Simulation summary

Q: What does DFT-PBEsol give for 8H-SiC (P63mc) (started as P63mc)?
A: The elastic Debye temperature is 1146 K.
As measured, SiC (3C, F-43m) has a Debye temperature of 1200 K.

Task: estimate the PET-OMat-S (machine-learned potential) result for hexagonal SnAu4Ag (P-6m2, no. 187).
Answer: volume 19.2 Å³ per atom

Q: What does vdW-DF-cx give for MgCd2S2Se (P3m1)?
A: The lowest optical phonon at the zone centre (negative if imaginary) is 38.50 cm⁻¹.

Task: estimate the PET-OMat-S+D3(BJ) (machine-learned potential) result for W3MoS2Se6 (P3m1) (+1.2% uniaxial strain along [11-20]).
Answer: volume 19.4 Å³ per atom